{"formula": "trigonal BaSr2Cu6Al3", "sg": "#164", "case": "wavelength: 555, thickness: 10", "xc": "DFT (PBEsol)", "least plasma energy over polarisations [eV]": 2.55, "ratio of the second-greatest to the greatest of the three principal plasma energies": 1, "reflectance at 555 nm [%]": 65, "plasmonic quality −ε1/ε2 at 555 nm": 1.21, "lightness L*": 84, "redness a*": -6}
{"formula": "CaAu5", "sg": "P6/mmm", "case": "wavelength: 633, thickness: 10", "xc": "DFT (PBEsol)", "least plasma energy over polarisations [eV]": 5.03, "ratio of the second-greatest to the greatest of the three principal plasma energies": 0.66, "reflectance at 633 nm [%]": 63, "plasmonic quality −ε1/ε2 at 633 nm": 0.66, "lightness L*": 80, "redness a*": 1}
{"formula": "NaCaCu2Sb4", "sg": "P4mm", "case": "wavelength: 633, thickness: 10", "xc": "DFT (PBEsol)", "least plasma energy over polarisations [eV]": 2.94, "ratio of the second-greatest to the greatest of the three principal plasma energies": 1, "width of the clear window above the lowest plasmon [eV]": 0.00, "reflectance at 633 nm [%]": 69, "plasmonic quality −ε1/ε2 at 633 nm": 1.32, "lightness L*": 81}
{"formula": "cubic LiPtSb", "sg": "#216", "case": "wavelength: 633, thickness: 10", "xc": "DFT (PBEsol)", "least plasma energy over polarisations [eV]": 7.04, "reflectance at 633 nm [%]": 84, "plasmonic quality −ε1/ε2 at 633 nm": 2.98, "lightness L*": 86, "redness a*": 0.00, "yellowness b*": 36}
{"formula": "orthorhombic TiSBr", "sg": "#59", "xc": "r2SCAN meta-GGA", "least plasma energy over polarisations [eV]": 0.31, "share of sunlight that a flat surface absorbs [%]": 63, "plasmonic quality −ε1/ε2 at 633 nm": 0.00, "reflectance at 633 nm [%]": 25, "transmittance of daylight through a film 10 nm thick [%]": 51, "contrast of the reflectance between polarisations at 633 nm [points]": 13}
{"formula": "tetragonal CaNi2As2", "sg": "#139", "xc": "r2SCAN meta-GGA", "least plasma energy over polarisations [eV]": 4.35, "share of sunlight that a flat surface absorbs [%]": 46, "plasmonic quality −ε1/ε2 at 633 nm": 0.00, "reflectance at 633 nm [%]": 49, "transmittance of daylight through a film 10 nm thick [%]": 33, "contrast of the reflectance between polarisations at 633 nm [points]": 8}
{"formula": "orthorhombic HgTaS2", "sg": "#26", "case": "wavelength: 1200, thickness: 10", "xc": "r²SCAN+rVV10", "least plasma energy over polarisations [eV]": 1.00, "ratio of the second-greatest to the greatest of the three principal plasma energies": 0.53, "width of the clear window above the lowest plasmon [eV]": 0.00, "reflectance at 1200 nm [%]": 54, "plasmonic quality −ε1/ε2 at 1200 nm": 0.57, "lightness L*": 56}
{"formula": "trigonal HfBF", "sg": "#164", "case": "wavelength: 633, thickness: 10", "xc": "DFT (PBEsol)", "least plasma energy over polarisations [eV]": 0.03, "reflectance at 633 nm [%]": 41, "plasmonic quality −ε1/ε2 at 633 nm": 0.00, "lightness L*": 61, "redness a*": 14, "yellowness b*": -6}
{"formula": "cubic Y2PdCd", "sg": "#225", "case": "wavelength: 633, thickness: 10", "xc": "DFT (PBEsol)", "least plasma energy over polarisations [eV]": 4.45, "ratio of the second-greatest to the greatest of the three principal plasma energies": 1, "reflectance at 633 nm [%]": 49, "plasmonic quality −ε1/ε2 at 633 nm": 0.39, "lightness L*": 68, "redness a*": 8}
{"formula": "KSrPt2P2", "sg": "P-3m1", "xc": "r²SCAN+rVV10", "least plasma energy over polarisations [eV]": 0.58, "share of sunlight that a flat surface absorbs [%]": 44, "plasmonic quality −ε1/ε2 at 633 nm": 1.47, "reflectance at 633 nm [%]": 61}
{"formula": "3R-tantalum(IV) selenide", "xc": "r²SCAN+rVV10", "least plasma energy over polarisations [eV]": 1.20, "share of sunlight that a flat surface absorbs [%]": 70, "plasmonic quality −ε1/ε2 at 633 nm": 0.00, "reflectance at 633 nm [%]": 30}
{"formula": "Pd7Be", "sg": "R32", "case": "wavelength: 633, thickness: 10", "xc": "r2SCAN meta-GGA", "least plasma energy over polarisations [eV]": 2.37, "ratio of the second-greatest to the greatest of the three principal plasma energies": 1, "reflectance at 633 nm [%]": 64, "plasmonic quality −ε1/ε2 at 633 nm": 0.37, "lightness L*": 83, "redness a*": 0.00}
{"formula": "trigonal Hg2AuTaF6", "sg": "#162", "xc": "r2SCAN meta-GGA", "least plasma energy over polarisations [eV]": 0.08, "share of sunlight that a flat surface absorbs [%]": 39, "plasmonic quality −ε1/ε2 at 633 nm": 7.05, "reflectance at 633 nm [%]": 66, "transmittance of daylight through a film 10 nm thick [%]": 92}
{"formula": "orthorhombic Pd2Ga", "sg": "#62", "case": "wavelength: 633, thickness: 10", "xc": "r2SCAN meta-GGA", "least plasma energy over polarisations [eV]": 3.62, "ratio of the second-greatest to the greatest of the three principal plasma energies": 0.88, "reflectance at 633 nm [%]": 63, "plasmonic quality −ε1/ε2 at 633 nm": 0.41, "lightness L*": 82, "redness a*": 0.00}
{"formula": "monoclinic Cs2Cu3Se3", "sg": "#8", "xc": "r²SCAN+rVV10", "least plasma energy over polarisations [eV]": 0.30, "share of sunlight that a flat surface absorbs [%]": 76, "plasmonic quality −ε1/ε2 at 633 nm": 0.00, "reflectance at 633 nm [%]": 17}
{"formula": "cubic LiMgAuIn", "sg": "#216", "xc": "r2SCAN meta-GGA", "least plasma energy over polarisations [eV]": 7.23, "share of sunlight that a flat surface absorbs [%]": 31, "plasmonic quality −ε1/ε2 at 633 nm": 0.02, "reflectance at 633 nm [%]": 20, "transmittance of daylight through a film 10 nm thick [%]": 55, "contrast of the reflectance between polarisations at 633 nm [points]": 0}
{"formula": "tetragonal Mo2IrB2", "sg": "#127", "case": "wavelength: 633, thickness: 10", "xc": "DFT (PBEsol)", "least plasma energy over polarisations [eV]": 2.65, "reflectance at 633 nm [%]": 55, "plasmonic quality −ε1/ε2 at 633 nm": 0.00, "lightness L*": 79, "redness a*": 0.00, "yellowness b*": -2}
{"formula": "rhombohedral Li3MgPt2Ge2", "sg": "#160", "xc": "r2SCAN meta-GGA", "least plasma energy over polarisations [eV]": 6.80, "share of sunlight that a flat surface absorbs [%]": 27, "plasmonic quality −ε1/ε2 at 633 nm": 3.03, "reflectance at 633 nm [%]": 83, "transmittance of daylight through a film 10 nm thick [%]": 74}
{"formula": "rhombohedral Li4AgH3", "sg": "#166", "xc": "r2SCAN meta-GGA", "least plasma energy over polarisations [eV]": 0.23, "share of sunlight that a flat surface absorbs [%]": 40, "ratio of the second-greatest to the greatest of the three principal plasma energies": 1}
{"formula": "cubic NaHg", "sg": "#221", "xc": "r2SCAN meta-GGA", "least plasma energy over polarisations [eV]": 7.29, "share of sunlight that a flat surface absorbs [%]": 13, "plasmonic quality −ε1/ε2 at 800 nm": 12.29, "reflectance at 800 nm [%]": 96, "transmittance of daylight through a film 10 nm thick [%]": 82, "contrast of the reflectance between polarisations at 800 nm [points]": 0}
{"formula": "tetragonal SrCd6Bi", "sg": "#123", "case": "wavelength: 633, thickness: 10", "xc": "DFT (PBE)", "least plasma energy over polarisations [eV]": 5.49, "reflectance at 633 nm [%]": 82, "plasmonic quality −ε1/ε2 at 633 nm": 1.70, "lightness L*": 92, "redness a*": 0.00, "yellowness b*": 2}
{"formula": "tetragonal CaGeSi", "sg": "#109", "case": "wavelength: 300, thickness: 10", "xc": "DFT (PBEsol)", "least plasma energy over polarisations [eV]": 3.15, "reflectance at 300 nm [%]": 54, "plasmonic quality −ε1/ε2 at 300 nm": 0.47, "lightness L*": 73, "redness a*": 7, "yellowness b*": -1}
{"formula": "hexagonal tantalum disulphide", "sg": "#194", "xc": "r2SCAN meta-GGA", "least plasma energy over polarisations [eV]": 0.92, "share of sunlight that a flat surface absorbs [%]": 72, "transmittance of daylight through a film 200 nm thick [%]": 3}
{"formula": "MgPtSn", "sg": "F-43m", "case": "wavelength: 633, thickness: 10", "xc": "DFT (PBEsol)", "least plasma energy over polarisations [eV]": 7.21, "width of the clear window above the lowest plasmon [eV]": 0.00, "reflectance at 633 nm [%]": 84, "plasmonic quality −ε1/ε2 at 633 nm": 2.85, "lightness L*": 87, "redness a*": -2}